DFT results

## α-cristobalite SiO2(101) with 4.9 single silanols per nm², reaction O-H* + SiMe3(OMe) + H2O → O-SiMe3* + MeOH + H2O (first ligand exchange), 1.63 nm² cell
r2SCAN+rVV10 results
length of the new Si-O bond in the product: 1.67 Å

## hydroxylated alpha-Al<sub>2</sub>O<sub>3</sub> (0001) surface with 15.3 bridging OH groups per square nanometre, reaction O-H* + O-SiMe2(NMe2)* → (O)2SiMe2* + HNMe2 (later ligand exchange; following O-H* + SiMe2(NMe2)2 → O-SiMe2(NMe2)* + HNMe2; the grafted Si is bonded to one O of the surface), A = 1.37 nm² per surface cell
r2SCAN+rVV10 results
length of the new Si-O bond in the product: 1.66 Å

## Si(100)-(2×1) slab fully H-capped at the dimers, one H per dimer atom, etch step (*Si)2(*SiH)SiH + H2O(g) → (*Si)2SiH(OH) + *SiH2 (H2O breaking the Si-Si dimer bond), surface area of 1.18 nm² per cell
r2SCAN+rVV10 results
length of the new Si-O bond in the product: 1.65 Å
length of the new Si-H bond in the product: 1.48 Å

## amorphous Si3N4 with 4.3 NH2 and 4.3 NH per nm², etch step (*N)2SiF2 + H2O(g) → (*N)SiF2(OH) + *NH (H2O breaking the Si-N back bond; once the site has reacted with 1 HF), at the Si that starts bonded to F at 1.59, F at 1.60, N at 1.72 and N at 1.73 Å, whose 1.72 Å bond breaks, 1.16 nm² cell
r2SCAN+rVV10 results
remark: its edge-sharing tetrahedra may be unusually reactive; one patch of a glass that a learned potential made; one site of one small amorphous model; the surface is metastable, as it has a lower form
length of the new Si-O bond in the product: 1.62 Å
length of the new N-H bond in the product: 1.02 Å

## H/Si<sub>0.5</sub>Ge<sub>0.5</sub>(100)-(2×1) at a coverage of one H on each dimer atom, etch step (*Ge)(*GeH)(*Si)Si(OH) + H2O(g) → (*Ge)(*Si)Si(OH)2 + *GeH2 (H2O breaking the Si-Ge dimer bond), reacting Si initially bonded to O (1.66 Å), Si (2.36 Å), Ge (2.40 Å) and Ge (2.46 Å), breaking the 2.46 Å bond, cell area 1.22 nm²
r2SCAN+rVV10 results
remark: one random arrangement of the alloy
length of the new Si-O bond in the product: 1.65 Å
length of the new Ge-H bond in the product: 1.53 Å

## a-HfO<sub>2</sub> slab with 6.7 surface OH per nm², reaction O-H* + SiMe2(nBu)(NMe2) → O-SiMe2(nBu)* + HNMe2 (SiMe2(nBu)(NMe2) = butyl(dimethylamino)dimethylsilane), A = 1.19 nm² per cell
r2SCAN+rVV10 results
remark: one patch of a glass that a learned potential made
length of the new Si-O bond in the product: 1.67 Å

## bare anatase TiO2(101), reaction SiMe3(NMe2) → SiMe3* + NMe2* (dissociative adsorption), 1.16 nm² cell
r2SCAN+rVV10 results
length of the new Si-O bond in the product: 1.68 Å
length of the new N-Ti bond in the product: 1.90 Å

## Ru(0001) surface covered by disordered RuO<sub>2</sub> with 3.8 OH/nm² (Ru native-oxide model), reaction O-H* + SiMe2(NMe2)2 → O-SiMe2(NMe2)* + HNMe2 (SiMe2(NMe2)2 = bis(dimethylamino)dimethylsilane), A = 1.57 nm² per cell
r2SCAN+rVV10 results
remark: one patch of a glass that a learned potential made
length of the new Si-O bond in the product: 1.68 Å